First-principles data

Q: What does ωB97X-D3(BJ) give for gaseous ZnBrI⁻ (doublet, anion of: bromoiodozinc)?
A: The distance between Zn and Br is 2.421 angstrom, the distance between Zn and I is 2.615 angstrom and the Br–Zn–I angle is 118 deg.

Task: estimate the ωB97X-D3(BJ) result for the first-order saddle point on the gas-phase ligand-exchange pathway from BBr3 + Zn(C2H5)2 to BBr2CH2CH3 + Zn(C2H5)Br (singlet path).
Answer: bond-forming Zn···Br distance 2.87 angstrom and MBO of the forming Zn–Br bond 0.14